oxygen-vacancy–fluorine complex near the amorphous SiO2/amorphous InGaZnO4 interface (model no. 2), z = 5.7 Å into amorphous SiO2, with z = 0 at interface 2 by TASK (remark: one site in one model; shallow levels aren't counted) => stable charge across the gap of amorphous InGaZnO4 1 e